According to DFT (PBE), CdAuI$_3$ (R3) has a formation energy of -0.39 eV/atom.